r2SCAN meta-GGA gives Ni$_2$Si$_5$Zr in I4/mmm an enthalpy of formation of -0.2 eV per atom.
DFT (PBEsol) predicts that CoOsZr$_2$ in R$\bar{3}$m (ε$_{biax}$ = +3% in the (110) plane) (remark: not the ground state) has an electronic density of states near the Fermi level (within about 0.4 eV) of 0.666 states/eV per atom, a largest on-site spin moment of 0.920 μ_B, a strain energy of 22.79 meV/atom and an avg. in-plane stress (+ = tension) of 7.017 GPa.
r2SCAN meta-GGA gives Ga2B4As3Sb3 in P3m1 a computed band-gap energy of 0.4 eV.
HSE12s+SOC gives AgPbY in P6$_3$/mmc an average volume per atom of 25 Å^3/atom.